DFT results

At the r2SCAN level, V4W5Mo2 (C2/m) shows a net magnetic moment of 0.0 μB/atom.
According to r2SCAN, tetragonal K<sub>4</sub>TeO<sub>5</sub> (I4, no. 79) has a net magnetic moment of 0.0 μB/atom.
According to r2SCAN, monoclinic CoFeS<sub>4</sub> (P2<sub>1</sub>/c, no. 14) has a net magnetic moment of 0.2 μB/atom.
According to r2SCAN+rVV10, monoclinic Sr<sub>2</sub>Y<sub>3</sub>Te<sub>6</sub> (C2/m, no. 12) has a net magnetic moment of 0.0 μB/atom.
According to r2SCAN+U, Fe7Ti3O15 (Cc) has a net magnetic moment of 0.0 μB/atom.
At the r2SCAN+rVV10 level, anti-rutile Ti<sub>2</sub>N shows a net magnetic moment of 0.0 μB/atom.
At the r2SCAN level, orthorhombic CaSc<sub>4</sub>O<sub>6</sub> (Cmcm, no. 63) shows a net magnetic moment of 0.0 μB/atom.
According to HSE06, orthorhombic NaAg<sub>3</sub>O<sub>2</sub> (Ibam, no. 72) has a net magnetic moment of 0.0 μB/atom.
According to HSE06, monoclinic CsAs<sub>3</sub>O<sub>8</sub> (C2/c, no. 15) has a net magnetic moment of 0.0 μB/atom.
According to r2SCAN, B2 CsAu has a net magnetic moment of 0.0 μB/atom.
At the PBE0 level, tetragonal MgBeTe<sub>2</sub> (I-42d, no. 122) shows a net magnetic moment of 0.0 μB/atom.
At the r2SCAN level, orthorhombic Sc<sub>6</sub>Ni<sub>2</sub>Pd (Immm, no. 71) shows a net magnetic moment of 0.0 μB/atom.
According to r2SCAN, half-Heusler TaCoSn has a net magnetic moment of 0.0 μB/atom.
According to r2SCAN, Zr5Al (Cmmm) has a net magnetic moment of 0.0 μB/atom.
According to r2SCAN, tetragonal ZrRh<sub>6</sub>Zn (P4/mmm, no. 123) has a net magnetic moment of 0.0 μB/atom.
At the r2SCAN+rVV10 level, tetragonal BeAs<sub>2</sub> (I4<sub>1</sub>22, no. 98) shows a net magnetic moment of 0.0 μB/atom.
At the r2SCAN level, PrCo12B6 (R-3m, No. 166) (remark: 4f moments left out) shows a net magnetic moment of 0.5 μB/atom. Experimentally, it has a saturation moment per atom of 0.442 μB (SrNi12B6 type, 4.2 K).
At the r2SCAN+rVV10 level, tetragonal PdAg<sub>2</sub> (P4/mmm, no. 123) shows a net magnetic moment of 0.0 μB/atom.
According to r2SCAN+rVV10, monoclinic Na<sub>2</sub>Ti<sub>6</sub>O<sub>13</sub> (C2/m, no. 12) has a net magnetic moment of 0.0 μB/atom.
According to r2SCAN+U, monoclinic Cu<sub>5</sub>SnO<sub>4</sub>(BO<sub>3</sub>)<sub>2</sub> (P2<sub>1</sub>/c, no. 14) (remark: the magnetic order is undecided) has a net magnetic moment of 0.1 μB/atom.
According to r2SCAN+rVV10, tetragonal Sc<sub>2</sub>Mo (P4/nmm, no. 129) (remark: the magnetic order is undecided) has a net magnetic moment of 0.2 μB/atom.
According to r2SCAN, YU2Ni9 (R-3m) has a net magnetic moment of 0.0 μB/atom.
At the r2SCAN+rVV10 level, monoclinic NbSeSCl<sub>2</sub> (C2/m, no. 12) shows a net magnetic moment of 0.0 μB/atom.
According to r2SCAN+D4, rhombohedral Ag<sub>3</sub>Al<sub>4</sub> (R-3m, no. 166) has a net magnetic moment of 0.0 μB/atom.